monolayer YOI stacked on monolayer Bi$_2$Te$_2$S / r2SCAN+rVV10 with HSE06 band edges / conduction band offset (YOI relative to Bi$_2$Te$_2$S): 2.47 eV